Calculated properties

Within rev-vdW-DF2, the reaction Ta((CH3)3CN)(HN(CH3)2)(NH)* → Ta((CH3)3CN)(NH)* + HN(CH3)2* on N-terminated ε-TaN(10-11) (remark: the saddle is mainly another motion than the bond's breaking) is found to have a length of the breaking Ta-N bond in the transition state of 3.95 Å, a TS imaginary mode frequency with a frozen slab (absolute value) of 99 1/cm, a transition-state net Bader charge of the adsorbate of -0.63 e and a ZPE correction to the forward barrier of -0.08 eV.

Within PBEsol on HSE06 geometries, the Al-Y pair (Al_Hf–Y_Hf) in monoclinic HfO₂ (#14) (charge -1, spin 1/2, about C1 symmetry, nucleus: Hf with 7 O at 2.07 to 2.21 Å, 3.17 Å from the atom with the most spin) (remark: this charge is never the stable one; the isotropic part lacks core polarization) is found to have a ¹⁷⁷Hf isotropic hyperfine parameter a_iso of -7.99 MHz and a dipolar ¹⁷⁷Hf hyperfine coupling constant T (A∥ = a_iso + 2T) of -0.33 MHz.